First-principles data

Q: What does HISS + one-dimensional multiphonon theory with HSE06 coupling give for interstitial Ag in β-Si3N4 (P63/m) (net spin 0 μB at charge +1 and 1 μB at charge 0) (remark: other routes probably dominate; such values missed their lab check badly, and real capture can be far faster)?
A: The direct nonradiative multiphonon electron capture cross section at T = 300 K, initial charge state +1 is 2.2e-15 cm².

Task: estimate the PBEsol (partly with r2SCAN force constants) + T-matrix and Boltzmann transport result for vanadium at an interstitial site in elemental silicon (q = +2, S = 3/2, without phonon–carrier scattering, n_def = 1×10²⁰ cm⁻³) (remark: the same calculation in r2SCAN missed its lab check on dopants that give free carriers; leaves out scattering by the defect's spin or reorientation).
Answer: κL at 200 K 129 W m-1 K-1, κL at 400 K 63.8 W m-1 K-1 and κL at 600 K 42.9 W m-1 K-1

Q: What does DFT-r2SCAN give for an In atom (bonded to 5 O at 2.10 to 2.22 Å) in reduced-density amorphous InGaZnO4 (ρ = 5.53 g cm⁻³) (no defects, quench #8) (remark: such values missed their lab check, which had only other elements; a learned potential made the glass)?
A: The QCC C_Q for In-115 is -149 MHz and the electric-field-gradient (EFG) asymmetry η is 0.56.

Q: What does r2SCAN + T-matrix and Boltzmann transport give for Zr on C's site in 3C-SiC (F-43m) (neutral, Zr relaxed off the site, like an interstitial beside a vacancy, 1e20 defects/cm³) (remark: this method missed its lab check)?
A: The average rate of phonon scattering by defects at 2 THz is 4.3 ns⁻¹, the average rate of phonon scattering by defects at 3 THz is 700 ns⁻¹, the average rate of phonon scattering by defects at 4 THz is 75 ns⁻¹, the average rate of phonon scattering by defects at 6 THz is 110 ns⁻¹, the average rate of phonon scattering by defects at 8 THz is 240 ns⁻¹ and the average rate of phonon scattering by defects at 12 THz is 190 ns⁻¹.

Task: estimate the DFT-HSE06 result for polar orthorhombic (space group No. 29) HfO2 with Sn on 6.25% of cation sites and uncompensated V_O on 3.12% of the O sublattice (stress-free, Hf30Sn2O62 SQS supercell, one configuration) (remark: not checked against measurements).
Answer: average low-frequency dielectric constant at constant strain 21.9, average high-frequency dielectric constant ε∞ 4.58, long-axis (a) static dielectric constant, strain-clamped 19.9, ε22^S (static) 23.1 and εcc(0) at fixed strain, c being the polar axis 22.9

Task: estimate the DFT-r2SCAN result for the zirconium zinc antimonide Zr5ZnSb3 (P63/mcm) (r2SCAN-optimized geometry).
Answer: resistivity–mean free path product for transport along a, constant-λ approximation 30.4 ×10⁻¹⁶ Ω m², ρ₀λ product along c (constant mean free path approximation) 25.0 ×10⁻¹⁶ Ω m² and ρλ product (constant mean free path, from the direction-averaged conductivity) 28.4 ×10⁻¹⁶ Ω m²

Task: estimate the DFT-r2SCAN result for an O atom (bonded to 2 In and 2 Zn; 3.54 Å from the defect) at interstitial H (charge -1; as H on metal; nearest metals Zn at 1.7 Å, Zn at 1.7 Å, Zn at 2.7 Å, In at 2.9 Å and Zn at 3.0 Å) in amorphous InGaZnO_x (In/Ga/Zn molar ratio 1/1/2) (remark: not checked against measurements; a learned potential made the glass; usually not the lowest form at this charge; without the cell's charged background, about 0.2 eV higher per unit of positive charge; with the core hole its sign may differ).
Answer: initial-state ΔBE(O 1s) vs. the O mean in the defect-free film -0.31 eV and initial-state O 1s core-level binding energy shift relative to the same atom in the defect-free structure 0.22 eV

Q: What does PBEsol ΔSCF on r2SCAN+rVV10 geometries give for a C atom (in C9H17N2Zr; bonded to H, 2 C and Zr; one of 5 alike) of the adsorbed product of the step O-H* + ZrCp(NMe2)3 → O-Zr(C5H5)(NMe2)2* + HNMe2 on (101)-oriented α-cristobalite SiO2 with a single-silanol surface concentration of 4.9 × 10¹⁴ cm⁻² (areal coverage of 0.61 per square nanometer) (remark: its lab check passed, but had no case like this; the product may have lower forms)?
A: The C 1s binding energy (referenced to the vacuum level of the adsorbate-free surface, calibrated to one measured line) is 290.25 eV.

Task: estimate the a collision-limit estimate on PBE0-D3(BJ) result for the gas-phase reaction TeMe(NEt2) → TeMe + NEt2 (remark: not checked against measurements; spin-orbit coupling is treated only roughly).
Answer: log10 of an upper bound on the high-pressure rate constant in s⁻¹ at 200 °C 1.5, log10 of an upper bound on the high-pressure rate constant in s⁻¹ at 300 °C 4.5 and log10 of an upper bound on the high-pressure rate constant in s⁻¹ at 400 °C 6.7

Q: What does HSE06-D3(BJ)//r2SCAN+rVV10 give for the reaction GeH4(g) + H* → GeH3* + H2(g) (exchange with a surface group; the molecule's Ge atom gives one of its own H atoms to the leaving group, and takes the surface's) at a surface Si atom on H-covered Si(001)-2×1, with one Ge atom just under the site (2.36 nm² cell) (remark: not checked against measurements)?
A: The adsorption energy of the reactant before it reacts (negative values mean binding) is -0.30 eV, the energy of the separated products relative to the separated reactants is -0.41 eV, the pre-desorption reaction energy, from separated reactants to adsorbed products is -0.47 eV and the ΔE_des of the gaseous product is 0.06 eV.

Q: What does r2SCAN-D4/SMD//B3LYP-D4 give for the aqueous cleavage of the As-O bond of As(OH)2-OAs(OH)2 (a cluster model of the native oxide of a III-V compound of As) by HF2⁻ (direct reaction in 1 M etchant without forming an adduct, 3 extra explicit solvent waters) (remark: this method missed its lab check; the change with temperature is unreliable)?
A: The log10 of the pseudo-first-order Eyring rate constant per bond in s⁻¹ at 80 °C and 1 mol/L etchant is 4.7.

Task: estimate the transition-state theory on optB88-vdW//r2SCAN+rVV10 result for bis(ethylcyclopentadienyl)ruthenium adsorbed on a full inhibitor layer of diethyl disulfide (bound by Et2S2 → 2 C2H5S*; 2.5 per nm²), less one molecule per cell, on clean (0001) surface of ruthenium (A = 1.57 nm², P = 10 Pa) (remark: not checked against measurements; with estimated vibrations).
Answer: common logarithm of the fraction of sites occupied by the intact molecule at equilibrium at 250 °C, disregarding reactions -3.1

Q: What does DFT-PBEsol give for Sn_4 cluster on 1L-MoS2 (lowest-energy geometry found, no chemical reaction with the support) (remark: the same calculation in r2SCAN+rVV10 missed its lab check; the program warned about an electronic state)?
A: The binding energy per atom relative to free atoms (positive = bound) is 2.66 eV.

Task: estimate the a collision-limit estimate on ωB97M-V//PBE0-D3(BJ) result for the gas-phase reaction PMe2Br → PMe2 + Br (remark: not checked against measurements).
Answer: log10 of an upper bound on the high-pressure rate constant in s⁻¹ at 200 °C -15.3, log10 of an upper bound on the high-pressure rate constant in s⁻¹ at 300 °C -9.7 and log10 of an upper bound on the high-pressure rate constant in s⁻¹ at 400 °C -5.9

Q: What does r2SCAN+rVV10 give for a free-standing (112) film of 8 cation layers cut from tetragonal (P42/nmc) HfO2 (indexed on a 3.6 × 3.6 × 5.2 Å cell, with 1 × (O replaced by NH) on each face per 36 Å² cell) (remark: not checked against measurements; it may have no barrier to the lower form; only metastable)?
A: The average bond length in cation layer 1 from the surface (averaged over both surfaces) is 2.122 Å, the average bond length in cation layer 2 from the surface (averaged over both surfaces) is 2.104 Å, the average bond length in cation layer 3 from the surface (averaged over both surfaces) is 2.157 Å and the average bond length in cation layer 4 from the surface (averaged over both surfaces) is 2.125 Å.

Task: estimate the r2SCAN+rVV10 result for a 4-atom Ta cluster on Ti(0001) (unreacted with the surface) (remark: this method missed its lab check; the slab's magnetism may be an artefact).
Answer: energy of the heaped or upright form less the flat-lying form 1.97 eV

Task: estimate the rev-vdW-DF2 result for substitutional Si at a site 5.2 Å below the Rh(110) surface.
Answer: vertical position of Si above the clean surface's outermost atoms -5.27 Å, Si displacement from the ideal lattice site 0.04 Å, shortest Si–Rh distance 2.63 Å, q_Bader(Si) 0.69 e and Δr_max (host atoms) 0.04 Å

Q: What does B2GP-PLYP-D3(BJ)//ωB97X-D3(BJ) give for the Br⁺ + La + 2e⁻ channel in the electron ionization of gas-phase LaBr (remark: not checked against measurements; includes a large, rough spin-orbit shift; a ground state's spin is unsure; spin-contaminated; an atom's spin-orbit lowering may be too small)?
A: The thermochemical threshold Eth(0 K) is 16.27 eV.

Task: estimate the HSE06 (partly with r2SCAN force constants) + T-matrix and Boltzmann transport result for an As dopant on an Al site in sapphire (aluminum(III) oxide) (charge state +2, free-carrier scattering neglected, defect concentration 1 × 10²⁰ cm⁻³, directionally averaged) (remark: the same calculation in r2SCAN missed its lab check on dopants that give free carriers; the defect's scattering is probably a little low).
Answer: reduction in lattice thermal conductivity at 300 K 17 % and excess thermal resistivity at 300 K 5.3 m K/kW

Task: estimate the RPBE//rev-vdW-DF2 result for BH adsorbed on Ir(111) (remark: the same calculation in rev-vdW-DF2 missed its lab check).
Answer: ΔEf [BH3(g)/H2(g) reference] -1.87 eV

Task: estimate the ωB97X-D3(BJ) result for the transition state of the gas-phase addition WOF4 + HCl → W(OH)ClF4 (singlet path).
Answer: distance between the H and Cl atoms of the bond being broken 1.50 Å, order of the breaking hydrogen-chlorine bond from Mayer analysis 0.57, length of the forming W–Cl bond 2.58 Å, W–Cl Mayer bond order (forming bond) 0.58, length of the forming H–O bond 1.29 Å and H–O Mayer bond order (forming bond) 0.34

Q: What does ωB97M-V//ωB97X-D3(BJ) give for gaseous MnO3Cl (name: chlorotrioxomanganese) (remark: spin-contaminated)?
A: The change in cation energy upon geometry optimization from the neutral structure (cation rearranges) is -1.64 eV.

Task: estimate the ωB97M-V//ωB97X-D3(BJ) result for the gas-phase dissociative electron attachment e⁻ + CuCp(OH) → Cu(OH)⁻ + Cp (remark: not checked against measurements; the double hybrid and the other functionals disagree).
Answer: thermochemical threshold Eth(0 K) 1.16 eV

Q: What does RPBE//rev-vdW-DF2 give for the CH3NH2 adsorbate on the Si termination of hexagonal MoSi2(10-11) (remark: the same calculation in rev-vdW-DF2 missed its lab check)?
A: The adsorption energy E_ads (negative = bound) is -0.64 eV and the energy of formation from CH4(g), NH3(g) and H2(g) is 0.52 eV.